Computed values

According to r2SCAN+rVV10, triclinic Ir1 Mn2 S6 [P-1, no. 2] has a CBM effective mass of 1.90 m_e.
At the r2SCAN+U level, K2MnW3O12 [R-3m] shows a CBM effective mass of 0.59 m_e.